Computed values

Q: What does PW91 give for Al-site Ti in ordered Ga0.5Al0.5As0.5Sb0.5 (P3m1, no. 156) (1 of 9 replaced) (remark: doubtful: the moment doesn't fit the electron count, so bands are partly filled on this k-mesh)?
A: The theoretical energy gap between occupied and unoccupied states is 0.000 eV.

Task: estimate the GGA-PBE result for the (11-20) surface of PtSeTe (P3m1) (9.8 Å film).
Answer: vacuum work function 4.65 eV

Task: estimate the rev-vdW-DF2 result for a sheet of 3R-MoSe2 (R3m) (2 layers) (remark: doubtful).
Answer: ionization energy 5.30 eV

Q: What does optB88-vdW give for a (10-10)-oriented In5GaN6 surface (P31m, no. 157) (5.2 Å slab) (remark: doubtful: it includes the strain energy of another functional's geometry)?
A: The surface energy per unit area is 1.62 J m⁻².